mBEEF predicts that Zr4AlSn (space group #97) has a theoretical band gap Eg of 0.00 eV.
MS0 predicts that CdZnSeTe (space group I212121) (at 8 GPa) has a theoretical band gap Eg of 1.24 eV.
Hartree-Fock predicts that Pb2Cd2SSe3 (space group #6) has a theoretical band gap Eg of 5.91 eV.
HSE06 gives ScAu4Sn (space group F-43m) a theoretical band gap Eg of 0.00 eV.
PBEsol+D3(BJ) predicts that corundum-type Ga2O3 (+4.5% strain along the [1-100] axis, no transverse cell relaxation) has a theoretical band gap Eg of 2.27 eV. As measured, unstrained Ga2O3 (α, corundum, R-3c) has a band gap of 5.1 eV.
HSE06 gives Pd3Au (space group #139) (P = 2 GPa) a theoretical band gap Eg of 0.00 eV.
LDA predicts that Cu3Zn (space group #194) has a theoretical band gap Eg of 0.00 eV.
PBEsol+DMFT gives AgTaWMo (space group #35) a theoretical band gap Eg of 0.00 eV.
HSE06 predicts that SrCa3Rh (space group #221) has a theoretical band gap Eg of 0.00 eV.
DD-RSH-CAM gives AgLiSn2Br6 (space group #146) (same cell size and shape as NaLiSn2Br6) a theoretical band gap Eg of 4.48 eV.
BEEF-vdW predicts that Hf4GaGe (space group #97) has a theoretical band gap Eg of 0.00 eV.
HSE06 predicts that WTi4C5 (space group P-6m2) has a theoretical band gap Eg of 0.00 eV.